{"formula": "Ni", "sg": "#225", "case": "Au impurity on the (111) surface, surface: vicinal (332) (unreconstructed), step: B (close-packed, triangular microfacet), terrace width: 11.3 Å, line density: 1 Au/7.3 Å of step, site: substitutional Au_Ni (top layer, mid-terrace)", "xc": "r²SCAN+rVV10 on rescaled PBEsol geometries", "μ(Au) [μB]": 0.0}